Task: estimate the ωB97M-V/C-PCM//B3LYP-D4 result for the wet-etch step in which aqueous HF2⁻ breaks the Si-O bond of the SiO2 cluster model Si(OH)2F-OSiH3 (6 further explicit waters, etchant at 1 mol/L, associative path) (remark: this method missed its lab check; the change with temperature is unreliable).
Answer: log10(k_Eyring/s⁻¹) per bond at 80 °C with 1 mol/L etchant 4.8

Q: What does ωB97M-V/C-PCM//B3LYP-D4 give for the Y-O hydrolysis step in acidic wet etching of Y2O3 (modeled by the Y(OH)2(H2O)-OY(OH)2(H2O) cluster) with aqueous H3O⁺ (3 further explicit waters, etchant at 1 mol/L, hydrolysis) (remark: this method missed its lab check; the change with temperature is unreliable; the metal has fewer neighbors than in many solids, so may react far more easily than its film; the metal may hold too few waters; ωB97M-V's barriers on metals are below measured ones; forms with a further bridge, which can be much lower, were left out)?
A: The log10(k_Eyring/s⁻¹) per bond at 80 °C with 1 mol/L etchant is 2.9 and the log10(k_Eyring/s⁻¹) per bond at 160 °C with 1 mol/L etchant is 4.4.

Q: What does r2SCAN-D4/SMD//B3LYP-D4 give for the Si(OH)2-Si + H2SO5 reaction (aqueous Si-Si oxidation, Si(100) modeled as an edge of the H-terminated Si10 cage) (3 further explicit waters, etchant at 1 mol/L, its parts already together, multistep oxidation) (remark: this method missed its lab check; the change with temperature is unreliable)?
A: The log10 of the Eyring rate constant per bond (s⁻¹) at 80 °C and 1 M preassociated etchant is 1.9 and the log10 of the Eyring rate constant per bond (s⁻¹) at 130 °C and 1 M preassociated etchant is 2.0.

Q: What does ωB97M-V/C-PCM//B3LYP-D4 give for NH2O⁻-induced Si–H bond rupture in SiH2(SiH3)-H (a molecular model of silicon) in aqueous media (3 further explicit waters, etchant at 1 mol/L, associative path) (remark: this method missed its lab check; the change with temperature is unreliable)?
A: The log10(k_Eyring/s⁻¹) per bond at 80 °C with 1 mol/L etchant is 2.2.

Q: What does r2SCAN-D4/SMD//B3LYP-D4 give for the aqueous cleavage of the In-O bond of In(OH)2(H2O)-OZn(OH)(H2O)2 (a cluster model of an oxide of In, Ga, Zn or Sn, such as IGZO or ITO) by water (3 further explicit waters, in pure water, hydrolysis) (remark: this method missed its lab check; the change with temperature is unreliable; the metal has fewer neighbors than in many solids, so may react far more easily than its film; the metal may hold too few waters; ωB97M-V's barriers on metals are below measured ones; forms with a further bridge, which can be much lower, were left out)?
A: The log10 of the Eyring rate constant per bond (s⁻¹) in pure water at 80 °C is 8.7 and the log10 of the Eyring rate constant per bond (s⁻¹) in pure water at 160 °C is 9.6.

Q: What does PBE0-D3(BJ)/SMD//B3LYP-D4 give for the aqueous cleavage of the Ge-O bond of Ge(GeH3)3-OH (a cluster model of germanium) by acid hydrolysis with H3O⁺ (3 further explicit waters, etchant at 1 mol/L, associative path) (remark: this method missed its lab check; the change with temperature is unreliable; the vibrations don't confirm a saddle)?
A: The log10(k_Eyring/s⁻¹) per bond at 80 °C with 1 mol/L etchant is 6.5 and the log10(k_Eyring/s⁻¹) per bond at 160 °C with 1 mol/L etchant is 5.9.

Task: estimate the ωB97M-V/SMD//B3LYP-D4 result for HF-mediated Y–O bond scission in the Y2O3 model cluster Y(OH)2(H2O)-OY(OH)2(H2O) in water (3 further explicit waters, etchant at 1 mol/L, a path on which the metal first binds the new group) (remark: this method missed its lab check; the metal has fewer neighbors than in many solids, so may react far more easily than its film; the metal may hold too few waters; ωB97M-V's barriers on metals are below measured ones; forms with a further bridge, which can be much lower, were left out).
Answer: log10(k_Eyring/s⁻¹) per bond at 25 °C with 1 mol/L etchant 5.1

Q: What does r2SCAN-D4/SMD//B3LYP-D4 give for the oxidative attack of H2O2 together with HF on the Si–Si bond of the silicon model cluster SiHF2-SiH3 in water (3 further explicit waters, etchant at 1 mol/L, its parts already together, multistep oxidation) (remark: this method missed its lab check; the change with temperature is unreliable)?
A: The log10 of the Eyring rate constant per bond (s⁻¹) at 80 °C and 1 M preassociated etchant is 7.7.

Q: What does r2SCAN-D4/SMD//B3LYP-D4 give for the aqueous cleavage of the Si-N bond of Si(CH3)2(NH2)-NHSiH3 (a cluster model of SiCN) by two HF (3 further explicit waters, etchant at 1 mol/L, its parts already together, associative path) (remark: this method missed its lab check; the change with temperature is unreliable; ωB97M-V's Si-N barriers are far below those from measured etch rates)?
A: The log10 of the Eyring rate constant per bond (s⁻¹) at 80 °C and 1 M preassociated etchant is 7.3.

Q: What does DLPNO-CCSD(T)/CBS//B3LYP-D4 plus ωB97M-V/SMD solvation give for Si–N bond cleavage by F⁻ in the silicon nitride cluster model Si(NH2)3-NH2 in aqueous solution (4 further explicit waters, etchant at 1 mol/L, associative path) (remark: this method missed its lab check; the change with temperature is unreliable; ωB97M-V's Si-N barriers are far below those from measured etch rates)?
A: The log10(k_Eyring/s⁻¹) per bond at 80 °C with 1 mol/L etchant is 2.7.

Q: What does ωB97M-V/C-PCM//B3LYP-D4 give for H3O⁺-mediated hydrolytic rupture of the Hf–N bond of the oxidized hafnium nitride surface model Hf(OH)3-NH2 in aqueous acid (3 further explicit waters, etchant at 1 mol/L, hydrolysis) (remark: this method missed its lab check; the change with temperature is unreliable; the metal has fewer neighbors than in many solids, so may react far more easily than its film; the metal may hold too few waters; ωB97M-V's barriers on metals are below measured ones)?
A: The log10(k_Eyring/s⁻¹) per bond at 80 °C with 1 mol/L etchant is 5.5 and the log10(k_Eyring/s⁻¹) per bond at 160 °C with 1 mol/L etchant is 6.9.

Task: estimate the PBE0-D3(BJ)/SMD//B3LYP-D4 result for the aqueous cleavage of the In-O bond of In(OH)F(H2O)-OIn(OH)2(H2O) (a cluster model of In2O3) by HF2⁻ (3 further explicit waters, etchant at 1 mol/L, a path on which the metal first binds the new group) (remark: this method missed its lab check; the metal has fewer neighbors than in many solids, so may react far more easily than its film; the metal may hold too few waters; ωB97M-V's barriers on metals are below measured ones; forms with a further bridge, which can be much lower, were left out).
Answer: log10(k_Eyring/s⁻¹) per bond at 25 °C with 1 mol/L etchant 4.9

Q: What does LC-ωPBE-D3(BJ)/SMD//B3LYP-D4 give for H3PO4-mediated Si–O bond scission in the SiO2 model cluster SiF3-OSiH3 in water (no further explicit waters, etchant at 1 mol/L, associative path) (remark: this method missed its lab check; the change with temperature is unreliable)?
A: The log10(k_Eyring/s⁻¹) per bond at 80 °C with 1 mol/L etchant is 2.8 and the log10(k_Eyring/s⁻¹) per bond at 160 °C with 1 mol/L etchant is 3.1.

Task: estimate the ωB97M-V/C-PCM//B3LYP-D4 result for the aqueous-phase oxidation of SiH2(OH)-SiH3 (a model cluster for silicon) by ClO⁻ at the Si-Si bond (3 further explicit waters, etchant at 1 mol/L, one-step oxidation) (remark: this method missed its lab check; the change with temperature is unreliable; only the oxidant's O transfer was searched, and its Cl transfer may be much faster).
Answer: log10(k_Eyring/s⁻¹) per bond at 80 °C with 1 mol/L etchant 6.1

Q: What does r2SCAN-D4/SMD//B3LYP-D4 give for the reaction in which H2SO5 in water oxidizes the silicon–germanium bond of the SiGe model cluster SiH2(OH)-GeH3 (3 further explicit waters, etchant at 1 mol/L, its parts already together, multistep oxidation) (remark: this method missed its lab check; the change with temperature is unreliable; a lower path may exist; ωB97M-V's barriers for Ge and SiGe are far above those from measured etch rates)?
A: The log10 of the Eyring rate constant per bond (s⁻¹) at 80 °C and 1 M preassociated etchant is 2.5 and the log10 of the Eyring rate constant per bond (s⁻¹) at 130 °C and 1 M preassociated etchant is 3.0.

Q: What does ωB97M-V/SMD//B3LYP-D4 give for Ge–Si bond oxidation by peracetic acid in water (GeH(SiH3)2–SiH3 cluster model of SiGe) (3 further explicit waters, etchant at 1 mol/L, one-step oxidation) (remark: this method missed its lab check; ωB97M-V's barriers for Ge and SiGe are far above those from measured etch rates)?
A: The log10(k_Eyring/s⁻¹) per bond at 25 °C with 1 mol/L etchant is -6.0 and the log10 of the bimolecular Eyring rate constant per bond (L mol⁻¹ s⁻¹, 25 °C, dilute limit) is -6.0.

Task: estimate the r2SCAN-D4/SMD//B3LYP-D4 result for the reaction in which H2O2 in water oxidizes the silicon–germanium bond of the SiGe model cluster Si(GeH3)(OH)F-GeH3 (3 further explicit waters, etchant at 1 mol/L, multistep oxidation) (remark: this method missed its lab check; the change with temperature is unreliable; ωB97M-V's barriers for Ge and SiGe are far above those from measured etch rates).
Answer: log10(k_Eyring/s⁻¹) per bond at 80 °C with 1 mol/L etchant 5.6

Q: What does r2SCAN-D4/SMD//B3LYP-D4 give for the Ge-Ge bond oxidation of GeH(GeH3)(OH)-GeH3 (germanium cluster model) by H2O2 with HF in aqueous solution (3 further explicit waters, etchant at 1 mol/L, its parts already together, multistep oxidation) (remark: this method missed its lab check; the change with temperature is unreliable; ωB97M-V's barriers for Ge and SiGe are far above those from measured etch rates)?
A: The log10 of the Eyring rate constant per bond (s⁻¹) at 80 °C and 1 M preassociated etchant is -2.2.